Calculated properties

Q: What does PET-OMat-S (machine-learned potential) give for ScPtAu (I4mm)?
A: The formation energy from the elements is -0.93 eV per atom.

Task: estimate the r2SCAN+rVV10 result for Pb2TeSe (Pmmm).
Answer: formation energy from the elements -0.57 eV per atom

Q: What does r2SCAN+rVV10 give for a two-dimensional (2D) nanosheet of trigonal MoPtS6Sn (No. 149) (layer number N = 1)?
A: The formation energy from the elements is -0.45 eV per atom.

Task: estimate the DFT-LDA result for orthorhombic CaIn4Ir4Sr (No. 65).
Answer: formation energy from the elements -0.24 eV per atom

Task: estimate the DFT (PBEsol) result for Sc4IrNi2 (R-3m).
Answer: formation energy from the elements -0.57 eV per atom

Task: estimate the SevenNet-l3i5 (machine-learned potential) result for Mg2LaPt (Cmcm).
Answer: formation energy from the elements -0.72 eV per atom

Q: What does rev-vdW-DF2 give for a two-dimensional (2D) nanosheet of monoclinic P2PdS6 (No. 5) (layer number N = 1) (remark: doubtful: it includes the strain energy of another functional's geometry)?
A: The formation energy from the elements is -0.22 eV per atom.

Task: estimate the DFT (PBEsol) result for SrIr2As2 (I4/mmm).
Answer: formation energy from the elements -0.60 eV per atom